DFT results

Calculations on the (100) NiBi4 surface in P4/nbm, no. 125 (9.7-Å-thick slab) with HSE06 yield a work function Φ of 3.72 eV.

Calculations on a (001)-oriented film of PaCl4 (protactinium(IV) chloride) (thickness ≈ 8 Å, I substituted for the outermost Cl) with PBEsol (remark: doubtful) yield a work function Φ of 4.38 eV.

Calculations on the (010) surface of BaPtBi3 in Pmn21 (6.5 Å film) with vdW-DF3-opt2 yield a work function Φ of 3.52 eV.

Calculations on the (11-20) CaYSeS surface in R3m, no. 160 (7.9-Å-thick slab) with TM yield a work function Φ of 2.62 eV.

Calculations on the (10-11) Pt6Ga8Ge surface in R-3, no. 148 (11.8-Å-thick slab) with r2SCAN+SOC yield a work function Φ of 4.75 eV.

Calculations on a 2D sheet of V2CS2 in P-3m1, no. 164 (number of layers: 1) with LDA yield a work function Φ of 5.75 eV.

Calculations on the (100) BaAg2BiAs surface in P4/nmm, no. 129 (7.0-Å-thick slab) with HSE06 yield a work function Φ of 4.26 eV.

Calculations on the (010) ScTa2Ru surface in Immm, no. 71 (9.0-Å-thick slab) with r2SCAN+SOC yield a work function Φ of 4.43 eV.

With GAM, we obtain for the (001) CaLaSi2 surface in Cmcm, no. 63 (16.4-Å-thick slab) a work function Φ of 3.59 eV.

With GAM, we obtain for the (10-10) surface of SrPd2In in P63/mmc (7.9 Å film) a work function Φ of 3.25 eV.

Calculations on the (001) surface of Ta2NbMo8 in C2/m (6.8 Å film) with PBEsol yield a work function Φ of 3.87 eV.

Calculations on the (110) VPd2Cu surface in P4/mmm, no. 123 (3.8-Å-thick slab) with PBEsol yield a work function Φ of 4.78 eV.

Calculations on a (10-10)-oriented film of Fe2Ge (thickness ≈ 11 Å, Pt substituted for the outermost Fe) with r²SCAN yield a work function Φ of 4.96 eV.

With LDA, we obtain for the (101) IrCoGe4 surface in P4/mmm, no. 123 (13.3-Å-thick slab) a work function Φ of 4.87 eV.

Calculations on the (100) surface of Au4Cu3 in I4/mmm (4.4 Å film) with PBEsol yield a work function Φ of 4.84 eV.

With r²SCAN, we obtain for the (100) ordered Sr0.7Ca0.3 surface in P-1, no. 2 (11.1-Å-thick slab) a work function Φ of 2.52 eV.